{"compound": "Sc2C3(211) surface", "space_group": "I4/mmm, tetragonal", "method": "DFT-r2SCAN", "surface energy γ [J m⁻²]": 1.71}
{"compound": "CaLaAlSi", "space_group": "Amm2", "method": "DFT-r2SCAN", "ΔHf [eV/atom]": -0.57}
{"compound": "Y2AgGaO5", "space_group": "P31m, trigonal", "method": "DFT-r2SCAN", "V/N [Å³ per atom]": 14.1}
{"compound": "Zr2CuAu3In2(201) surface", "space_group": "P-4m2, tetragonal", "method": "DFT-r2SCAN", "surface energy γ [J m⁻²]": 1.18}
{"compound": "PdGeO3", "space_group": "Pmma, orthorhombic", "method": "DFT-r2SCAN", "ρ [g/cc]": 5.81, "cohesion energy [eV/atom]": 4.48}
{"compound": "SrIr4Zn8(101) surface", "space_group": "I4/mmm, tetragonal", "method": "DFT-r2SCAN", "surface energy γ [J m⁻²]": 1.47}
{"compound": "YAuTe2", "space_group": "P3m1", "method": "DFT-r2SCAN", "ρ [g/cc]": 7.27, "formation energy with respect to competing phases [meV per atom]": 108, "cohesion energy [eV/atom]": 4.00}
{"compound": "Zr2PO2", "space_group": "P-3m1, trigonal", "method": "DFT-r2SCAN", "net magnetization [μB/atom]": 0.00}
{"compound": "TlLa15O24", "space_group": "R-3", "method": "DFT-r2SCAN", "ρ [g/cc]": 6.10, "formation energy with respect to competing phases [meV per atom]": 20, "cohesion energy [eV/atom]": 6.71}
{"compound": "TlMg3In5Te12", "space_group": "I-4, tetragonal", "method": "r2SCAN+rVV10", "net magnetization [μB/atom]": 0.00}
{"compound": "Cu3TaTeSe3", "space_group": "R3m, rhombohedral", "method": "HSEsol", "ΔHf [eV/atom]": -0.58}
{"compound": "Zr2Sn", "space_group": "P6_3/mmc, hexagonal", "method": "DFT-r2SCAN", "net magnetization [μB/atom]": 0.00}
{"compound": "In2WN4", "space_group": "R-3, rhombohedral", "method": "DFT-HSE06", "calculated bandgap [eV]": 3.15}
{"compound": "Cs5BaPd9Se12(001) surface", "space_group": "Cmme, orthorhombic", "method": "RPBE", "remark": "relaxed again to a c axis 10% longer than its try's", "adsorption energy of OH calculated with the RPBE functional [eV]": 1.72}
{"compound": "Mo8RuZn", "space_group": "C2/m", "method": "DFT-r2SCAN", "ΔHf [eV/atom]": 0.04}
{"compound": "Lu2Ni2O7(211) surface", "space_group": "Fd-3m, cubic", "system": "non-spin-polarized", "method": "DFT-r2SCAN", "surface energy γ [J m⁻²]": 1.89}
{"compound": "Be4WN4", "space_group": "R3m, rhombohedral", "method": "DFT-r2SCAN", "net magnetization [μB/atom]": 0.00}
{"compound": "indium monoselenide", "space_group": "C2/m, monoclinic", "system": "H interstitial defect (H_{i})", "method": "r2SCAN+rVV10, against HSE06's band edges", "donor energy level below the bottom of the conduction band [eV]": 0.16, "acceptor charge transition level referenced to the VBM [eV]": 1.23, "distance of the deepest charge transition level from the closer band edge [eV]": 0.16, "defect formation energy of interstitial hydrogen in the +1 charge state for EF at the top of the valence band [eV]": 0.57}
{"compound": "V5Si14", "space_group": "C2", "method": "DFT-r2SCAN", "ΔHf [eV/atom]": -0.19}
{"compound": "Mn4VS5", "space_group": "I4/m, tetragonal", "method": "DFT-HSE06", "calculated bandgap [eV]": 2.74}
{"compound": "CuMgBeAlS4", "space_group": "P21/c", "method": "r2SCAN, averaged at 300 K, over all directions", "direction-averaged hole mass [m₀]": 2.91}
{"compound": "RbAlO2", "space_group": "I-42d", "method": "DFT-r2SCAN", "incompressibility [GPa]": 76}
{"compound": "Ti3BO(031) surface", "space_group": "Pmn2_1, orthorhombic", "method": "DFT-r2SCAN", "surface energy γ [J m⁻²]": 2.45}
{"compound": "KNaLaTaO5", "space_group": "P4/nmm, tetragonal", "system": "He interstitial defect (He_{i})", "method": "DFT-r2SCAN", "M_tot(host cell + one He atom) − M_tot(host cell) [μ_B]": 0.00}
{"compound": "Sc2AlC MAX phase", "method": "DFT-PBEsol", "net magnetization [μB/atom]": 0.00}
{"compound": "TiNbTe4", "space_group": "C2/m", "method": "r2SCAN+D4", "remark": "the magnetic order is undecided", "net magnetization [μB/atom]": 0.00}
{"compound": "Ba6Sr4V6O25", "space_group": "P1, triclinic", "method": "DFT-r2SCAN", "incompressibility [GPa]": 47}
{"compound": "Ra3Cl", "space_group": "P6_322, hexagonal", "method": "DFT-r2SCAN", "highest magnetic moment on any atom [μ_B]": 0.06, "saturation magnetic polarisation Js [T]": 0.05, "magnitude of the spin polarization at the Fermi level [%]": 41}
{"compound": "Hg2SnSe4", "space_group": "I-4, tetragonal", "method": "r2SCAN+rVV10", "net magnetization [μB/atom]": 0.00}
{"compound": "RaAg2SnS4", "space_group": "P3_121, trigonal", "method": "DD-r2SCANH with spin-orbit coupling", "DD-r2SCANH minimum direct gap minus fundamental gap [eV]": 0.16}
{"compound": "Pt3Cu6Ge", "space_group": "Cmmm, orthorhombic", "method": "r2SCAN+rVV10", "V/N [Å³ per atom]": 12.9}
{"compound": "K2Pt2Te", "space_group": "Fmmm", "method": "DFT-HSE06", "calculated bandgap [eV]": 0.00}